First-principles data

PBEsol on HSE06 geometries predicts that a P–H defect pair (P_N–H_i) in wurtzite gallium mononitride (P63mc) (charge 0, spin 1/2, about Cs symmetry, nucleus: Ga with 3 N at 1.92 to 1.94 Å, 1 H at 2.09 Å and 1 P at 2.24 Å, 2.09 Å from the atom with the most spin) (remark: this charge is never the stable one; the isotropic part lacks core polarization) has an isotropic hf interaction constant a of ⁶⁹Ga of 137 MHz and an axial hyperfine coupling constant b of ⁶⁹Ga (with A∥ = a + 2b) of 10.2 MHz.